Calculated properties

Calculations on the recoil ejection of H from the surface of α-cristobalite SiO2(101) with 4.9 Si-H per nm² (kick along the outward normal to the H atom, which has 1 H-Si bond to the surface and is outermost, 1.63 nm² cell at 0 K) with r2SCAN+rVV10 on r2SCAN geometries (remark: not checked against measurements) yield an unrelaxed removal energy of neutral H (all atoms fixed) of 4.30 eV.
Calculations on the reaction Na-O + H2O → Na-OH + H-O of one molecule with one Na-O bond in Na2Si2O5 (amorphous) (at one 2.2 Å bond picked as typical, with the attacked Na bonded to 6 O, and the leaving O to 1 Si and 3 Na at angles of 93°, 103° and 124° to the bond) with r2SCAN on r2SCAN+rVV10 geometries (remark: barely checked against measurements; a learned potential made the glass; other bonds change too; probably about 0.2 eV too low, to judge by coupled cluster on molecules; the search is unsure in glasses with a metal; includes the molecule's move from another atom, where it may react more easily; the attacked bond doesn't fully break) yield a barrier to reaction from the molecule's energetically most favourable state beside the bond of 1.14 eV.
Calculations on the gas-phase reaction BH2(OiPr) → BH + iPrOH with PBE0-D3(BJ) (remark: not checked against measurements; the saddle lies below the separated products) yield an enthalpy of activation at 298 K (one step) of 451.3 kJ/mol and a ΔS‡ (298 K, 1 bar), one step of 11 J/(mol K).
With PBE0-D3(BJ)//ωB97X-D3(BJ), we obtain for the gas-phase dissociative electron attachment e⁻ + ZrCl2(NMe2)2 → ZrCl(NMe2)2⁻ + Cl (remark: not checked against measurements) a thermochemical onset at 0 K of 4.87 eV.
Calculations on Gd_{Mg} in magnesium oxide (MgO) (charge +1, no free-carrier scattering, 1e20 defects/cm³) with r2SCAN + T-matrix and Boltzmann transport (remark: this method missed its lab check on dopants that give free carriers; the defect's scattering is probably a little low) yield a lattice thermal conductivity κ_L at room temperature for a boundary mean free path of 20 nm of 15.6 W m⁻¹ K⁻¹, a lattice thermal conductivity κ_L at room temperature for a boundary mean free path of 100 nm of 22.9 W m⁻¹ K⁻¹ and a lattice thermal conductivity κ_L at room temperature for a boundary mean free path of 1000 nm of 29.1 W m⁻¹ K⁻¹.
With r2SCAN+rVV10//rev-vdW-DF2, we obtain for adsorbed CH2CHCH2 on the (321) surface of molybdenum (1.11 nm² cell) a mean reaction energy per adsorbate for forming the adlayer from CH4(g) and H2(g), at 6.3 nm⁻² of 2.50 eV and a mean reaction energy per adsorbate for forming the adlayer from CH4(g) and H2(g), at 7.2 nm⁻² of 2.71 eV.
Calculations on Zn at the Σ11 (113) symmetric tilt boundary about [1-10] in fcc Rh (substituting for Rh, 1.19 solute atoms per nm²) with LAK + Landauer transport (remark: the same calculation in r2SCAN missed its lab check on pure metals' clean boundaries; may not be converged) yield a ΔRA relative to the clean boundary of 0.046 fΩ m², a Sharvin-corrected specific resistance of 0.233 fΩ m², an average probability of electron reflection of 35.6 % and a Landauer G/A of 1.532 ×10¹⁵ S/m².
Calculations on Ca and Zr co-doped wurtzite AlN (4.17% and 4.17% of cation sites, respectively) (stress-free, one quasi-random Al44Ca2Zr2N48 cell, single domain) with r2SCAN+rVV10 (remark: not checked against measurements) yield an elastic stiffness C11 of 364 GPa, an elastic stiffness C12 of 141 GPa, an elastic stiffness C13 of 116 GPa, an elastic stiffness C33 of 327 GPa and an elastic stiffness C44 of 110 GPa.
With HSE06 on r2SCAN+rVV10 geometries, we obtain for a free-standing (100) slab of nonpolar orthorhombic (Pbcn) HfO2 with 6 cation layers (indexed on a 4.9 × 5.7 × 5.2 Å cell, with 1 × (O replaced by NH) on each face per 30 Å² cell) (remark: not checked against measurements) a surface energy γ (mean of both faces, relative to the crystal and free NH3 and H2O at 0 K) of 2.64 J/m², an E_rel w.r.t. bulk monoclinic P21/c, NH3(g) and H2O(g) at 0 K of 880.5 meV per cation, a bulk energy of the parent phase with respect to monoclinic P21/c bulk of 65.5 meV per cation and an E_sub per O replaced by NH (referenced to the clean slab, NH3 consumed, H2O formed, negative if favored) of 1.292 eV.
With LAK on r2SCAN geometries, we obtain for an O atom (bonded to 2 In and 1 Ga; to 3 In and 1 Ga without the defect; 2.99 Å from the defect) at an O vacancy holding one H (charge -1; as H on metal; the missing O was bonded to 2 In and 1 Ga; nearest metals In at 1.8 Å, Ga at 2.1 Å, In at 2.4 Å, In at 3.5 Å and Ga at 3.5 Å) in amorphous InGaZnO4 (cooled at 270 K/ps) (remark: such values missed their lab check; a learned potential made the glass; it may ionize in a larger cell; metals trap two of the electrons, and in HSE06 such forms are almost never as stable as charge +1) a ¹⁷O C_Q of 3.64 MHz.
With r2SCAN+rVV10, we obtain for wurtzite AlN with Er on 8.33% of the cation sites (stress-free, one quasi-random Al44Er4N48 cell) an effective coordination number of aluminum of 4.0, a mean bond length at Al sites of 1.898 Å, an effective coordination number of erbium of 4.0, a mean bond length at Er sites of 2.174 Å, an effective coordination number of nitrogen of 3.8 and a mean bond length at N sites of 1.906 Å.
Calculations on an O atom (bonded to 1 In, 2 Ga and 1 Zn at 1.96 to 2.28 Å) in In-Ga-Zn oxide (amorphous, 2:1:3 metal atomic ratio) (defect-free, quenched sample 1) with HSE06 on r2SCAN geometries (remark: such values missed their lab check; a learned potential made the glass) yield a ¹⁷O C_Q of 2.13 MHz.
With PBEsol, we obtain for polar orthorhombic (Pca21) Hf0.5Zr0.5O2 with Al on 12.5% of the cation sites, Ge on 6.25% of the cation sites and compensating vacancies on 3.12% of the O sites (stress-free, one quasi-random Hf13Zr13Al4Ge2O62 cell, uniform polarization reversal with the polar and spacer layers swapping roles) (remark: not checked against measurements; the polar phase is strongly distorted; another path to the same state is lower) a transition-state energy for polarization switching, relative to the initial polar state of 21.1 meV per formula unit.
Calculations on a Si atom (in F3Si; bonded to 3 F, and to W of the surface) of reacted SiF4 (split into F3Si (on W) and F (on W)) on W(110) (clean surface) (coverage 0.88 per nm²) with r2SCAN+rVV10 (remark: other products may be lower) yield a minimum Si–F bond length of 1.58 Å, a longest Si-F bond distance of 1.66 Å, a Si–W bond length to the surface of 2.48 Å and a height relative to the topmost heavy atom of the surface before adsorption of 2.2 Å.
With B2GP-PLYP-D3(BJ)//ωB97X-D3(BJ), we obtain for the gas-phase ion-pair formation e⁻ + GaMe2(NiPr2) → GaMe2⁻ + NiPr2⁺ (rearranged) + e⁻ (remark: not checked against measurements) a thermochemical onset at 0 K of 7.56 eV.
With r2SCAN+rVV10, we obtain for a 180° domain wall of (100) orientation in ZrO2 in its polar orthorhombic Pca2_1 structure (with the tetragonal pattern reversed and the polar layers in register, at +1% biaxial strain across the polar axis) a mean Zr bond length in the bulk-like region of a domain of 2.170 Å, a d_mean(Zr) at the domain wall of 2.181 Å and a mean Zr bond length at the transition state for domain-wall motion of 2.171 Å.